Relaxed structures from a DFT study of the aqueous cleavage of the Zr-O bond of Zr(OH)3-OZr(OH)3 (a cluster model of ZrO2) by HF; 4 further explicit waters

They can include metastable forms and fragments. Learned potentials proposed many of the starting structures.

The products' complex (1 F, 15 H, 11 O and 2 Zr atoms, singlet), relaxed in B3LYP-D4 in a continuum of water:
29
pbc="F F F"
O -1.839 -0.135 -3.288
Zr -0.396 0.738 -2.208
O 0.945 1.014 -3.678
O 0.175 -1.4 -1.71
O -1.425 0.571 -0.227
Zr 0.563 -1.193 2.155
O 1.393 1.096 -0.872
O 1.321 -2.15 0.466
O 1.369 -2.315 3.585
F -0.411 0.155 3.365
O -1.113 2.615 -2.159
O -1.278 -1.578 1.345
O 1.724 0.414 1.584
O -1.17 2.262 1.835
H -1.961 -1.065 -3.525
H 1.847 1.36 -3.643
H -0.448 -2.102 -1.948
H 1.511 0.831 0.106
H 2.278 -2.243 0.349
H 1.186 -3.248 3.77
H -0.943 1.571 2.498
H -2.001 2.651 2.145
H -1.766 2.968 -1.539
H 2.272 1.081 -1.279
H -1.395 -2.392 0.832
H 1.716 1.2 2.15
H -1.441 -0.291 0.279
H -1.362 1.281 0.47
H 0.65 -1.698 -0.853

An intermediate (1 F, 15 H, 11 O and 2 Zr atoms, singlet), relaxed in B3LYP-D4 in a continuum of water:
29
pbc="F F F"
O -1.306 -0.343 -3.322
Zr -0.313 0.69 -1.923
O 0.625 1.98 -3.143
O 1.494 -0.72 -2.165
O -0.666 -0.718 -0.323
Zr 0.394 -1.521 1.432
O 1.072 1.636 -0.362
O 1.167 0.354 1.861
O 1.165 -2.414 3.061
F -0.955 -3.021 1.24
O -1.855 1.812 -1.201
O 1.84 -2.013 0.064
O -1.387 -0.58 2.582
O -2.187 1.701 1.49
H -1 -0.998 -3.964
H 1.381 2.569 -3.018
H 1.721 -1.248 -1.33
H 1.145 1.176 0.545
H 0.841 0.907 2.586
H 0.995 -3.27 3.475
H -1.71 0.282 2.176
H -1.65 2.424 1.848
H -2.061 2.7 -1.527
H 1.976 1.839 -0.645
H 2.712 -2.356 0.307
H -2.17 -1.143 2.685
H -1.535 -1.134 -0.441
H -2.057 1.747 0.504
H 2.322 -0.338 -2.494

An intermediate (1 F, 15 H, 11 O and 2 Zr atoms, singlet), relaxed in B3LYP-D4 in a continuum of water:
29
pbc="F F F"
O -1.838 0.663 2.063
Zr -1.194 1.798 0.481
O -2.574 1.098 -0.853
O -1.55 3.644 1.166
O 0.587 0.967 0.578
Zr 1.428 -0.81 0.655
O 0.031 -1.128 2.502
O 2.605 -0.548 -0.984
O 2.256 -2.931 1.233
F 2.827 -0.423 2.061
O 0.062 -2.001 -0.319
O -0.247 2.731 -1.41
O -1.218 -0.779 -2.38
O 0.977 0.832 -2.78
H -2.666 0.744 2.555
H -3.39 0.697 -0.517
H -0.905 4.246 1.565
H -0.762 -0.508 2.43
H 3.096 -1.246 -1.44
H 2.775 -3.073 2.04
H 0.196 0.222 -2.756
H -0.78 -1.29 -1.65
H -0.447 -2.713 0.093
H -0.816 3.227 -2.019
H 1.745 -3.742 1.082
H -0.325 -2.018 2.648
H -1.764 -0.114 -1.896
H 1.628 0.39 -2.182
H 0.263 2.062 -1.967

An intermediate (1 F, 15 H, 11 O and 2 Zr atoms, singlet), relaxed in B3LYP-D4 in a continuum of water:
29
pbc="F F F"
O -1.547 0.319 2.353
Zr -0.482 1.684 1.224
O -1.852 3.181 1.07
O 0.636 2.539 2.673
O 0.835 0.24 0.672
Zr 0.872 -1.572 -0.016
O 0.632 2.8 -0.473
O -0.687 -2.049 1.648
O 0.537 -3.862 -0.547
F 2.144 -2.514 1.239
O -1.693 0.916 -0.638
O 2.234 -1.217 -1.505
O -0.791 -1.451 -1.255
O 1.863 1.337 -2.324
H -2.477 0.434 2.592
H -2.41 3.517 0.357
H 0.483 3.4 3.085
H 0.148 3.492 -0.949
H -1.413 -2.651 1.425
H 1.217 -4.526 -0.351
H 2.726 1.704 -2.567
H 0.119 -4.131 -1.38
H -1.458 -2.142 -1.369
H 1.106 2.25 -1.165
H 2.43 -1.831 -2.226
H -1.444 -0.02 -0.926
H -1.113 -1.184 1.961
H -2.658 0.942 -0.562
H 2.042 0.397 -2.047

An intermediate (1 F, 15 H, 11 O and 2 Zr atoms, singlet), relaxed in B3LYP-D4 in a continuum of water:
29
pbc="F F F"
O 1.86 -2.05 -1.964
Zr 1.319 -0.728 -0.523
O 3.671 -0.367 -0.535
O 1.47 -1.866 1.196
O -0.632 -0.895 -0.495
Zr -2.218 -0.452 0.662
O 1.462 1.096 0.485
O -0.921 1.282 1.431
O -3.024 0.848 -0.697
F -3.324 -2.059 0.198
O 1.161 0.766 -2.301
O -0.974 -1.735 2.146
O -3.295 0.003 2.33
O -1.069 2.188 -2.022
H 2.572 -1.998 -2.616
H 4.285 -1.092 -0.734
H 0.002 -1.824 1.906
H -0.91 1.451 2.384
H 1.851 1.896 0.108
H -1.805 1.698 -1.562
H 1.138 0.342 -3.173
H 4.084 0.152 0.174
H 0.323 1.316 -2.238
H 0.043 1.299 1.105
H -1.026 -1.559 3.097
H -3.087 0.303 3.223
H -3.765 1.432 -0.48
H -1.448 2.495 -2.859
H 2.257 -1.942 1.753

An intermediate (1 F, 15 H, 11 O and 2 Zr atoms, singlet), relaxed in B3LYP-D4 in a continuum of water:
29
pbc="F F F"
O -1.853 0.538 -2.649
Zr -0.103 1.047 -1.82
O 0.58 2.234 -3.268
O 0.996 -0.683 -2.253
O -0.902 -0.534 -0.059
Zr 0.404 -1.585 1.695
O 1.741 1.349 -0.5
O 1.408 0.246 1.768
O 1.51 -2.644 2.963
F -0.557 -3.134 0.82
O -0.848 2.412 -0.452
O 1.782 -1.844 -0.103
O -1.078 -0.953 2.885
O -2.485 1.121 1.193
H -2.544 -0.058 -2.329
H 0.553 3.2 -3.303
H 0.607 -1.308 -2.882
H 1.643 0.935 0.437
H 1.114 0.89 2.428
H 1.589 -3.6 3.089
H -1.979 1.77 0.623
H -3.413 1.195 0.924
H -0.241 2.927 0.099
H 2.559 0.983 -0.87
H 2.695 -1.554 0.045
H -1.687 -0.241 2.626
H -1.335 -1.266 -0.531
H -1.64 -0.032 0.408
H 1.486 -1.411 -0.986

The products' complex (1 F, 15 H, 11 O and 2 Zr atoms, singlet), relaxed in B3LYP-D4 in a continuum of water:
29
pbc="F F F"
O 0.378 -0.654 -1.575
Zr 2.097 0.483 -0.584
O 2.699 0.777 -2.487
O 3.394 -1.454 -0.912
O 1.511 -0.658 1.041
Zr -2.721 -0.125 1.112
O 3.609 1.434 0.347
O -4.337 0.304 -0.013
O -1.788 1.572 -0.086
F -3.144 1.128 2.646
O 0.73 2.001 -0.335
O -1.64 -1.365 -0.182
O -0.713 0.039 2.139
O -3.459 -1.721 2.077
H 0.077 -0.4 -2.46
H 2.882 0.158 -3.205
H 3.615 -1.721 -1.819
H 4.288 1.985 -0.065
H -4.45 1.039 -0.631
H -2.212 1.862 -0.907
H -3.418 -2.664 1.869
H 1.552 -1.623 1.091
H 0.99 2.832 0.088
H 0.174 -0.225 1.709
H -1.549 -2.306 0.025
H -0.54 0.768 2.754
H -0.787 1.747 -0.183
H -0.446 -0.939 -1.033
H 3.21 -2.273 -0.424

The reactants' complex (1 F, 15 H, 11 O and 2 Zr atoms, singlet), relaxed in B3LYP-D4 in a continuum of water:
29
pbc="F F F"
O 2.947 2.211 0.858
Zr 1.902 0.718 0.103
O 3.266 0.119 -1.249
O 2.144 -0.714 1.527
O 0.449 -0.517 -1.012
Zr -1.656 -0.488 -1.126
O -1.219 -2.592 -0.329
O -2.847 -0.163 0.398
O -2.788 -1.264 -2.553
F -1.473 -0.112 2.638
O 0.958 2.266 -1.3
O 0.022 1.307 1.244
O -1.43 1.436 -1.83
O -0.082 -2.237 1.983
H 3.066 3.146 1.059
H 3.162 -0.572 -1.918
H 2.567 -0.547 2.382
H -1.988 -3.172 -0.212
H -2.444 -0.128 1.308
H -2.482 -1.591 -3.412
H -0.657 -1.496 2.313
H 0.984 3.196 -1.031
H -0.004 2.048 -1.548
H -0.754 -2.534 0.576
H -0.58 1.927 0.807
H -2.159 2.072 -1.862
H 0.879 -1.261 -1.463
H 0.778 -1.777 1.803
H -0.56 0.718 1.847

The reactants' complex (1 F, 15 H, 11 O and 2 Zr atoms, singlet), relaxed in B3LYP-D4 in a continuum of water:
29
pbc="F F F"
O 0.325 1.619 1.981
Zr -1.384 1.223 0.868
O -1.503 -0.795 1.449
O -2.787 0.338 -0.734
O 0.152 0.615 -0.632
Zr 1.882 -0.646 -0.691
O -1.699 2.933 -0.159
O 0.716 -1.817 0.845
O 3.177 -2.151 -0.606
F -1.766 -1.527 -2.076
O -2.753 1.737 2.28
O 0.642 -1.63 -2.195
O 2.438 0.468 1.159
O 2.968 0.556 -1.83
H 0.262 1.799 2.93
H -2.234 -1.37 1.184
H -3.134 0.978 -1.374
H 0.907 -2.494 -2.545
H 1.168 -2.153 1.633
H -2.386 -0.424 -1.281
H 1.626 0.97 1.562
H -0.207 -1.449 1.137
H -3.012 1.151 3.005
H -2.186 3.171 -0.958
H -0.423 -1.593 -2.148
H 3.157 1.113 1.068
H -0.09 0.952 -1.508
H 2.947 1.494 -2.064
H 3.199 -3.067 -0.301
